{"formula": "one S atom on a free-standing graphene sheet with the six carbons of one ring removed", "case": "in the landing configuration", "xc": "HSE06-D3(BJ) on r2SCAN+rVV10 geometries", "largest absolute site moment pointing against the main moment, in its PAW sphere [μ_B]": 0.57, "largest magnitude among the atomic moments, PAW sphere [μ_B]": 0.57}